{"compound": "the reaction 5 Al(CH3CH(CH2)CH3)3(g) + TiI4(g) → TiAl(s) + 4 Al(CH3CH(CH2)CH3)2I(g) + 7 CH3C(CH2)CH3(g) + 7/2 H2(g)", "method": "RPBE//rev-vdW-DF2", "remark": "this method missed its lab check, putting depositions too far uphill", "electronic reaction energy [eV]": 2.40, "reaction free energy with each gas at 1 bar (200 °C) [eV]": -4.77, "reaction free energy with each gas at 1 bar (300 °C) [eV]": -6.06, "reaction free energy with each gas at 1 bar (400 °C) [eV]": -7.35}
{"compound": "gas-phase dissociative ionization e⁻ + Hf(EtCp)(NMe2) → Hf(EtCp) + NMe2⁺ (rearranged) + 2 e⁻", "method": "PBE0-D3(BJ)//ωB97X-D3(BJ)", "remark": "not checked against measurements", "thermochemical threshold energy at 0 K [eV]": 9.66}
{"compound": "amorphous HfO₂ on single-layer WS₂", "system": "O atom (bonded to 1 H at 0.96 Å and 3 Hf at 2.22 to 2.33 Å; bonded to the added H; 6.0 Å into the amorphous HfO2 from the interface) at interstitial H (charge +1; 5.8 Å into the amorphous HfO2 from the interface) in a stack", "method": "PBEsol ΔSCF on HSE06+D3(BJ) geometries", "remark": "atoms' shifts narrowly missed their lab check; one small model of the interface", "core-level O 1s binding-energy shift (relative to the mean line inside the amorphous HfO2 without the defect) [eV]": 1.75, "initial-state part of the O 1s shift (relative to the mean line inside the amorphous HfO2 without the defect) [eV]": 1.05, "final-state (screening) part of the O 1s shift (relative to the mean line inside the amorphous HfO2 without the defect) [eV]": 0.70}
{"compound": "transition state of the gas-phase reaction MoH2Cp2 + Si(OH)3(Si(OH)3) → MoH(Si(OH)3)Cp2 + SiH(OH)3", "system": "singlet path; second reactant: a molecular model of an oxygen vacancy, which is an Si-Si bond; surface modeled: silica", "method": "ωB97X-D3(BJ)", "Mo-H distance (breaking bond) [Å]": 1.74, "Mo-H Mayer bond order (breaking bond)": 0.57, "Si-Si distance (breaking bond) [Å]": 3.24, "Si-Si Mayer bond order (breaking bond)": 0.04, "Mo-Si distance (forming bond) [Å]": 2.46, "Mo-Si Mayer bond order (forming bond)": 0.90}
{"compound": "2H-AlN", "system": "complex of substitutional Be on the Al site and a vacant N site, charge +1, spin 1/2, about Cs symmetry, nucleus: Al with 3 N at 1.84 to 1.85 Å, with the most spin, mean of 2 alike", "method": "PBEsol on HSE06 geometries", "quadrupole coupling eQVzz/h of ²⁷Al [MHz]": 20.6, "net spin on the atom (in its Voronoi cell) [electrons]": 0.233}
{"compound": "amorphous GaZnO_x (Ga/Zn = 1/1)", "system": "Zn atom (bonded to 6 O at 2.00 to 2.27 Å), defect-free, quenched sample 4", "method": "r2SCAN", "remark": "such values missed their lab check; a learned potential made the glass", "quadrupole coupling C_Q of ⁶⁷Zn [MHz]": 15.8, "field-gradient asymmetry η": 0.36}
{"compound": "interstitial H in amorphous In-Ga-Sn-Zn oxide (In:Ga:Sn:Zn = 2:1:1:2)", "system": "charge -1, as a hydroxyl whose O is bonded to Zn at 1.91 Å, Zn at 1.92 Å, with the next O 1.66 Å from H", "method": "r2SCAN", "remark": "a learned potential made the glass; this method's wavenumbers just missed their lab check", "harmonic O-H stretch wavenumber [cm-1]": 3166, "O-H bond length [Å]": 0.991, "Bader charge of H [e]": 0.61}
{"compound": "initially bare rutile GeO2(110), after replacing 2.8 O per nm² by 2 Br each", "system": "1.07 nm² cell", "method": "r²SCAN+rVV10", "remark": "sensitive to the slab's thickness", "mean Bader charge before the modification (surface Ge bonded to 1 Br of the added atoms) [e]": 2.55, "mean Bader charge after the modification (surface Ge bonded to 1 Br of the added atoms) [e]": 2.43, "mean length of the intact back bonds to O before the modification (surface Ge bonded to 1 Br of the added atoms) [Å]": 1.907, "mean length of the intact back bonds to O after the modification (surface Ge bonded to 1 Br of the added atoms) [Å]": 1.901}
{"compound": "product complex of the gas-phase abstraction NbH3Cp2 + Cl → NbH2Cp2 + HCl", "system": "doublet", "method": "ωB97M-V//ωB97X-D3(BJ)", "remark": "not checked against measurements", "enthalpy at 298 K relative to the separated reactants [kJ/mol]": -212.4}
{"compound": "the reaction MoF5* → MoF4* + F* on Mo(110) precovered with 7.1 CH3 per nm²", "system": "1.12 nm² cell", "method": "harmonic transition-state theory on r²SCAN+rVV10//rev-vdW-DF2", "remark": "the same calculation in rev-vdW-DF2 missed its lab check on clean surfaces' barriers; the barrier may be too high, as the path starts above the reactants' lowest state; may be too fast, as any rise to the separated fragments isn't counted", "log10 of the reaction probability per collision from the gas (300 °C, if the layer doesn't block it)": 0.0}
{"compound": "zinc-blende GaAs", "space_group": "F-43m", "system": "B on Ga's site next to Cu on Ga's site, charge -2, Cs symmetry, local vibrational mode: the highest of 3", "method": "r2SCAN", "share of the mode's kinetic energy (on the defect's B)": 0.94, "share of the mode's kinetic energy (on an As 2.15 Å from the defect's B)": 0.04, "angle of the motion from a ⟨110⟩ direction (for the defect's B) [degrees]": 15}
{"compound": "step N₂H₄* + Cl* → NH₂NH* + HCl* on Rh(211) with a preadsorbed Cl coverage of 5.6 nm⁻²", "system": "1.07 nm² cell", "method": "rev-vdW-DF2", "N-H distance in the transition state (breaking bond) [Å]": 2.43, "H-Cl distance in the transition state (forming bond) [Å]": 1.33, "magnitude of the transition state's imaginary frequency (rigid slab) [cm-1]": 432, "net Bader charge on the adsorbate in the transition state [e]": 0.04, "zero-point correction to the forward barrier [eV]": -0.17}
{"compound": "Ti2AlC", "space_group": "P63/mmc", "system": "Na migration by the vacancy mechanism, on Al's site, paired with a vacancy of Al", "method": "r2SCAN", "remark": "this method missed its lab check; a structure wasn't relaxed in its final electronic state; diffusion in real samples may be far faster", "activation energy of diffusion with equilibrium vacancies (against bulk Al) [eV]": 3.79}
{"compound": "amorphous In-Ga-Zn-O (In:Ga:Zn = 1:4:1)", "system": "O atom (bonded to 1 In, 1 Ga and 1 Zn at 1.87 to 2.07 Å), defect-free, quenched sample 6", "method": "HSE06 on r²SCAN geometries", "remark": "such values missed their lab check; a learned potential made the glass", "quadrupole coupling C_Q of ¹⁷O [MHz]": 3.74}
{"compound": "monoclinic Ga₂O₃", "system": "complex of substitutional Hf on the Ga site and a native O interstitial, charge 0, spin 1/2, on the Ga site with 6 O at a mean 2.00 Å, about C1 symmetry, nucleus: O with 2 Ga at 1.86 to 1.92 Å, 1 Hf at 2.05 Å and 1 O at 2.05 Å, 2.05 Å from the atom with the most spin", "method": "r²SCAN on HSE06 geometries", "remark": "this charge is never the stable one", "quadrupole coupling eQVzz/h of ¹⁷O [MHz]": -2.36, "net spin on the atom (in its Voronoi cell) [electrons]": 0.263}
{"compound": "LaCl₃ (10-10)", "system": "reaction La(CF3COO)3* → La vacancy + La(CF3COO)3(g) at a top La atom (originally bonded to 8 Cl), 1.96 nm² cell", "method": "RPBE//r²SCAN+rVV10", "remark": "not checked against measurements", "desorption energy of the etch product [eV]": 1.32}
{"compound": "β-PbF₂ (111) surface", "system": "reaction Pb* + PMe3(g) → Pb(PMe3)* at a top Pb atom (originally bonded to 7 F), 1.35 nm² cell", "method": "RPBE//r²SCAN+rVV10", "remark": "not checked against measurements", "reaction energy of the ligand's uptake [eV]": -0.16}
{"compound": "CH3NH2 adsorbed on Si/Ti-terminated Ti5Si3(0001)", "method": "rev-vdW-DF2", "remark": "the program warned about an electronic state", "zero-point energy change on adsorption [eV]": 0.08, "net Bader charge on the adsorbate [e]": 0.03, "work function change on adsorption (one adsorbate per 1.44 nm²) [eV]": -0.63, "highest harmonic wavenumber of the adsorbate [cm-1]": 3401}
{"compound": "α-quartz O₂Si", "system": "complex of substitutional C on the Si site and substitutional Zr on the Si site, charge -1, spin 1/2, about C1 symmetry, nucleus: O with 2 Si at 1.60 Å, 2.72 Å from the atom with the most spin", "method": "DD-PBE0 on HSE06 geometries", "remark": "a lower, rearranged state exists", "isotropic ¹⁷O hyperfine coupling a [MHz]": -7.38, "axial ¹⁷O hyperfine coupling b (A∥ = a + 2b) [MHz]": -2.38, "quadrupole coupling eQVzz/h of ¹⁷O [MHz]": -5.41, "net spin on the atom (in its Voronoi cell) [electrons]": 0.022}
{"compound": "hexafluoroacetylacetone (enol) adsorbed on aminated monoclinic HfO2(001), with 3.8 bridging NH2 and 3.8 bridging OH per nm²", "system": "coverage 0.95 per nm², intact", "method": "r²SCAN+rVV10", "remark": "the surface is metastable, as it has a lower form; at best metastable, as a reacted form is lower in r2SCAN+rVV10; a bond of the surface opens", "shortest bond from adsorbate O to surface Hf [Å]": 2.16, "shortest bond from adsorbate C to surface N [Å]": 1.50, "largest change in C-O bond length on adsorption [Å]": 0.150, "largest change in C-C bond length on adsorption [Å]": 0.079, "largest change in C-F bond length on adsorption [Å]": 0.032}
{"compound": "amorphous In-Ga oxide (In:Ga = 2:1)", "system": "O atom (bonded to 4 In; to 3 In without the defect; 3.23 Å from the defect) at an O vacancy with one H 4.1 Å away (charge -1; as H on metal; the missing O was bonded to 1 In and 2 Ga; the metals nearest to the vacant site are In at 1.6 Å, In at 1.6 Å, In at 2.9 Å, In at 3.2 Å and Ga at 3.5 Å)", "method": "LAK on r²SCAN geometries", "remark": "such values missed their lab check; a learned potential made the glass; metals trap two of the electrons, and in HSE06 such forms are almost never as stable as charge +1", "quadrupole coupling C_Q of ¹⁷O [MHz]": 3.08}
{"compound": "wurtzite Al₀.₆₇Sc₀.₃₃N(0001) capacitor with Ru(0001) electrodes under short-circuit boundary conditions", "system": "8 cation planes thick, ordered alloy with zigzag chains of the rarer cation, hcp Ru strained to fit the film, abrupt single-domain model, with 2/3 N added for each outermost cation at its top interface, polarized toward the top interface", "method": "r²SCAN+rVV10", "remark": "not checked against measurements", "out-of-plane zero-field polarization of the structure in the film's middle (counted from the layered hexagonal structure) [μC/cm²]": 109.2, "electric displacement field in the film's middle [μC/cm²]": 111.2, "out-of-plane strain in the film's middle (relative to the bulk at the same in-plane lattice) [%]": 0.5, "mean out-of-plane polar cation-anion offset in the bulk [Å]": 0.50}
{"compound": "Br at the coincidence interface of Cu(111) with bcc Ta(110)", "system": "one solute atom per 0.78 nm², matched at 14:10 surface cells, rotated by 10.2°, Ta strained by 3.1% and -2.7%", "method": "RPBE", "remark": "the same calculation in r2SCAN missed its lab check; an idealized interface, with no sites tried inside the Ta; the conductor would break within itself first", "Rice-Wang change in the work of separation per solute atom (negative if embrittling) (solute on the Cu fracture surface) [eV]": -2.92}
{"compound": "β-N₄Si₃", "system": "complex of a H interstitial defect and a H interstitial defect, net spin 0 μB at charge +2 and 1 μB at charge +1", "method": "DD-r²SCAN", "remark": "one charge is never the lowest (negative U); the pair isn't bound at some charges; from an extrapolated curve; such values missed their lab check", "relaxation energy (charge +1, from the geometry of charge +2) [eV]": 2.05}
{"compound": "In_Ta in a-Ta₅₀N₃₂O₁₈", "system": "mean over sites", "method": "RPBE on r²SCAN geometries", "remark": "not checked against measurements; a learned potential made the glass; some hops differ from the host atom's; sites were chosen for an easy hop of the host's atom", "binding energy to a neighbouring Ta vacancy (positive if they attract) [eV]": 0.23, "activation energy of the vacancy hop relative to Ta's own (barrier difference less binding) [eV]": -0.93}
{"compound": "cubic SrTiO3 (Pm-3m) with Si on 12.5% of the Ti sites (2.1×10²¹ cm⁻³)", "system": "periodic array of neutral dopants, at the undoped r2SCAN lattice, no spin-orbit coupling", "method": "TASK on r²SCAN geometries", "remark": "the same calculation in HSE06 missed its lab check; other states lie between the host-like edges", "theoretical change in the band gap on doping (between the host-like band edges) [eV]": -0.100}
{"compound": "homogeneous gas-phase protolytic reaction between RuHF₄ and H₂ producing RuH₂F₃ and HF", "method": "r²SCAN-D4//ωB97X-D3(BJ)", "remark": "the same calculation in ωB97M-V missed its lab check on activation energies; spin-contaminated", "activation enthalpy at 298 K (from separated reactants, doublet path) [kJ/mol]": 186.8}
{"compound": "monoclinic O₂Zr", "system": "substitutional Tc on the Zr site, charge -1, spin 1, about C1 symmetry, nucleus: O with 2 Zr at 2.00 to 2.13 Å and 1 Tc at 2.02 Å, 2.02 Å from the atom with the most spin", "method": "r²SCAN on HSE06 geometries", "quadrupole coupling eQVzz/h of ¹⁷O [MHz]": -2.32, "net spin on the atom (in its Voronoi cell) [electrons]": 0.040}
{"compound": "(V_N + O) near the interface of GaN(0001) with overlying Al₂O₃", "system": "0.9 Å into the GaN from interface 2, the N face, (000-1), of GaN against Al2O3", "method": "HISS", "remark": "one site in one model; a lower state of another sort isn't counted; not checked against measurements", "binding energy (positive if bound) relative to a free O atom (Fermi level at the VBM of GaN) [eV]": 5.53}
{"compound": "YAG (Al₅O₁₂Y₃)", "system": "substitutional P on the O site", "method": "HSE06", "distance from the P atom to its nearest neighbour, O (charge +7) [Å]": 1.52, "displacement of the P atom from the lattice site (charge +7) [Å]": 1.53}
{"compound": "short-circuited CoSi₂(001)/Hf₀.₅Zr₀.₅O₂(001)/CoSi₂(001) capacitor with a ferroelectric Pca2_1 film and Si-terminated electrodes", "system": "8 cation planes thick, ordered alloy, fluorite-type CoSi2 strained to fit the film, abrupt single-domain model, polarization counted from cubic fluorite, with 1/2 O added for each outermost cation at its top interface, polarized away from the top interface", "method": "LDA on r²SCAN+rVV10 geometries", "remark": "the same calculation in HSE06 missed its lab check; the electrode is strained by up to 5.1%", "electron barrier (interface that the polarization points away from) [eV]": 2.12, "electron barrier (interface that the polarization points toward) [eV]": 1.39, "hole barrier (interface that the polarization points away from) [eV]": 1.84, "hole barrier (interface that the polarization points toward) [eV]": 2.57}
{"compound": "SiH4 adsorbed on Si-terminated NbSi2(10-12) precovered with 6.5 Br per nm²", "system": "1.53 nm² cell", "method": "optB88-vdW//rev-vdW-DF2", "remark": "the same calculation in rev-vdW-DF2 missed its lab check on clean surfaces; the surface itself rearranges", "adsorption energy (negative if bound) [eV]": -0.28}